Crystal, Case, Method, Remark, Charge state with minimum formation energy at the Al0.25Ga0.75N VBM [e], Stable charge state for the Fermi level at the Al0.25Ga0.75N conduction band minimum [e]
a Ga vacancy with added 2 H near the interface of Si3N4 on the polar faces of Al0.25Ga0.75N, "3.2 Å into the Al0.25Ga0.75N from interface 1, the metal face, (0001), of Al0.25Ga0.75N against Si3N4", HISS, one site in one model; shallow levels aren't counted, 2, -1